| compound | symmetry | system | functional | remark | result |
|---|---|---|---|---|---|
| ZnF2 (101) | - | reaction Zn(acac)* + F* + Hacac(g) → Zn(acac)2* + HF(g) at a top Zn atom (originally bonded to 5 F), periodic surface cell, 1.32 nm² in area | RPBE//r2SCAN+rVV10 | not checked against measurements; a state may be metastable | reaction energy of the ligand's uptake 1.06 eV |
| decomposition of SiH3N(CH3)2* to N(CH3)2* + SiH3* on C54-structured TiSi2(111) with Si termination and a precoverage of 17.6 Ti/nm² | - | slab area 1.36 × 10⁻¹⁴ cm² per cell | RPBE//rev-vdW-DF2 | the program warned about an electronic state; the clean surface's value is doubtful | energy of the transition state less that on the clean surface, both relative to the gas -1.67 eV |
| the third transition state in the aqueous cleavage of the Ge-Si bond of Ge(OH)3-SiH3 (a cluster model of SiGe) by OH⁻ with N(CH3)4⁺ | - | 3 further explicit waters, etchant at 1 mol/L, its parts already together, associative path; at this point: H transfer | ωB97M-V/SMD//B3LYP-D4 | - | intrinsic atomic orbital charge on the central Ge 1.75 e; intrinsic atomic orbital charge on the leaving Si -0.07 e |
| interstitial O near the interface of amorphous HfO2 on amorphous In3GaZn2O8 | - | 5.4 Å into the amorphous In3GaZn2O8 from interface 2, bonded to 2 O at charge +2, bonded to 2 In + 1 Zn at charge -2 | hybrid DFT (HSE06) | one site in one model; its depth differs with its charge; this method missed its lab check | isotropic O-17 hyperfine coupling of the atom with the most spin (charge state +1) -50.6 MHz |
| a-InGaO (In:Ga = 2:1) | - | O atom (bonded to 2 In and 1 Ga; 2.98 Å from the defect) at an O vacancy holding one H (charge +1; as H on metal; the missing O was bonded to 1 In and 2 Ga; nearest metals Ga at 1.9 Å, Ga at 2.5 Å, In at 2.6 Å, In at 2.9 Å and Ga at 3.6 Å) | HSE06 on r2SCAN geometries | such values missed their lab check; a learned potential made the glass | quadrupole coupling C_Q of ¹⁷O 4.33 MHz |
| monoclinic HfO2 | P21/c | Si on Hf's site next to Sr on Hf's site, charge -1, spin 1/2, about C1 symmetry, nucleus: Si with 5 O at 1.67 to 1.84 Å, part of the defect, 3.0 Å from the atom with the most spin | DD-PBE0 on HSE06 geometries | this charge is never the stable one; the isotropic part lacks core polarization | isotropic ²⁹Si hyperfine coupling a 18.9 MHz; axial ²⁹Si hyperfine coupling b (A∥ = a + 2b) -0.50 MHz |
| Nb4N3 | I4/mmm, no. 139 | Fe diffusion via vacancies, substitutional on the Nb site, paired with V_Nb | optB86b-vdW on r2SCAN geometries | the same calculation in r2SCAN missed its lab check | activation energy of diffusion at a fixed vacancy concentration 3.07 eV |
| bixbyite Y2O3 | - | Zr-Ca pair (Zr_Y–Ca_Y), global-minimum configuration found for each charge state | hybrid DFT (HSE06) | the supercell may bias an open shell's anisotropy; not checked against measurements | change in formation energy at a hydrostatic volume change of -1.5% (charge -1, Fermi level at the valence band top) -36 meV; change in formation energy at a hydrostatic volume change of +1.5% (charge -1, Fermi level at the valence band top) 32 meV; change in formation energy at -2% biaxial strain in the (001) plane in the most favourable orientation (charge -1, Fermi level at the valence band top) -108 meV; change in formation energy at +2% biaxial strain in the (001) plane in the most favourable orientation (charge -1, Fermi level at the valence band top) -37 meV; change in formation energy at -1% strain under uniaxial stress along [110] in the most favourable orientation (charge -1, Fermi level at the valence band top) -36 meV; change in formation energy at +1% strain under uniaxial stress along [110] in the most favourable orientation (charge -1, Fermi level at the valence band top) -20 meV |
| (110) surface of tungsten with a 2×1 superstructure of oxygen in threefold hollows at half-monolayer coverage | - | surface W atom (bonded to 10 W, and to F of the adsorbate; 1.2 Å below the adsorbate-free surface's top heavy atom) beside reacted MoF6 (split into F5Mo (on O and W) and F (on W)), adsorbed at a surface density of 0.88 × 10¹⁴ per cm² | PBEsol ΔSCF on r2SCAN+rVV10 geometries | its lab check passed, but had no case like this; other products may be lower | core-level W 4f7/2 binding energy (from the Fermi level, calibrated to one measured line) 31.32 eV; core-level W 4f7/2 binding-energy shift (relative to the substrate's own line) -0.08 eV |
| a-InGaO (In:Ga = 1:5) | - | O atom (neighbours Ga at 1.88 Å (which has 5 O), Ga at 1.88 Å (5 O), Ga at 1.97 Å (5 O)), quenched structure 4, no defects | LAK ΔSCF on r2SCAN geometries | not checked against measurements; a learned potential made the glass | core-level O 1s binding-energy shift (relative to its element's mean in the defect-free film) -0.22 eV |
| bare GaAs(110) | - | Si atom (in SiH3; bonded to 3 H, and to As of the surface) of the adsorbed product of the step SiH3(NiPr2) → SiH3* + NiPr2*, coverage 0.74 per nm² | HSE06 ΔSCF on r2SCAN+rVV10 geometries | not checked against measurements; the product may have lower forms | core-level Si 2p3/2 binding-energy shift (relative to Si bonded to 3 H and N in gaseous SiH3(NiPr2)) -0.98 eV |
| sulfur diffusion from below toward the Ru(10-11) surface | - | 1.5 S per nm², outward diffusion, most stable site at 2.15–4.3 Å depth to most stable site on the surface | rev-vdW-DF2 + harmonic transition-state theory | not checked against measurements; a host atom moved far off its site; the saddle leads to a state with a displaced host atom | log10 of the rate constant in s⁻¹ (200 °C) 8.7; log10 of the rate constant in s⁻¹ (300 °C) 9.5; log10 of the rate constant in s⁻¹ (400 °C) 10.0 |
| missing O atom near the interface of noncrystalline Al2O3 with the β-Ga2O3(-201) surface | - | site 3.3 Å deep in the β-Ga2O3 layer from interface 1 | HISS | one site in one model; a metastable level in HSE06; the same calculation in HSE06 missed its lab check | transition level above valence band of β-Ga2O3 (+2/+1) 3.91 eV; transition level above valence band of β-Ga2O3 (+1/0) 3.60 eV |
| transition state in the aqueous oxidation of the Si-H bond of Si-H on the dimer of a nine-atom cage cut from Si(100) and capped with H (a cluster model of silicon) by H2O2 with HF | - | 3 further explicit waters, etchant at 1 mol/L, its parts already together, one-step oxidation; at this point: Si-O forms, H-O forms, Si-H breaks, O-O breaks and 4 H transfers | B3LYP-D4/C-PCM | - | Si-H distance (bond to the leaving group) 1.544 Å; magnitude of the imaginary frequency 532 cm-1; Si-O distance (forming bond) 1.869 Å; angle between the forming bond and the bond to the leaving group 64 degrees |
| a-GaZnO (Ga:Zn = 2:1) | - | O atom (neighbours Ga at 1.89 Å (which has 4 O), Zn at 1.91 Å (3 O), Ga at 2.03 Å (3 O); 2.69 Å from the defect) at an O vacancy (charge 0; the missing O was bonded to 2 Ga and 1 Zn; nearest metals Ga at 1.5 Å, Ga at 1.7 Å, Zn at 2.6 Å, Zn at 3.2 Å and Ga at 3.6 Å) | HSE06 on r2SCAN geometries | such values missed their lab check; a learned potential made the glass | quadrupole coupling C_Q of ¹⁷O 7.01 MHz; field-gradient asymmetry η 0.81 |
| the aqueous cleavage of the Si-C bond of Si(OH)F2-CH2SiH3 (a cluster model of SiC or SiCO) by water (helped by ethylenediamine) | - | 3 further explicit waters, etchant at 1 mol/L, an alternative to the lowest path found, associative path | PBE0-D3(BJ)/SMD//B3LYP-D4 | this method missed its lab check | Gibbs energy barrier at 25 °C (largest rise from the reactants or any minimum reached first) 128.2 kJ/mol |